Computed values

We ran r²SCAN+rVV10 on Te₂SeO₇ in Pmn2₁, #31 and found that its lattice thermal conductivity along b at 300 K by the Boltzmann equation in r2SCAN is 1.35 W/(m K), its lattice thermal conductivity along c at 300 K by the Boltzmann equation in r2SCAN is 2.28 W/(m K), its free path beyond which half of the heat is carried at 300 K by the Boltzmann equation in r2SCAN is 15.0 nm, its mean lattice thermal conductivity with one isotope of each element at 300 K by the Boltzmann equation in r2SCAN is 1.65 W/(m K), its share of the heat-carrying phonons' scattering that is by four-phonon collisions at 300 K by the Boltzmann equation in r2SCAN is 15.0 % and its lattice thermal conductivity in r2SCAN with dispersion forces at 300 K in the best direction is 2.3 W/(m K).